DFT results

formula & space group & system & functional & remark & highest-frequency Γ mode without LO–TO splitting [1/cm] \\
\hline
BaEu$_4$La & #123 & - & HSEsol & without LO-TO splitting & 77 \\
K$_2$Na$_2$SeTe & #99 & - & DFT (PBEsol) & without LO-TO splitting & 201 \\
FeNi$_3$Al$_4$ & #123 & -1.2% isotropic strain within the (100) plane & EAM (force field) & without LO-TO splitting & 285 \\
NbPtAg$_4$ & #216 & using the NbPtCu$_4$ cell parameters & HSE06 hybrid DFT & without LO-TO splitting & 537 \\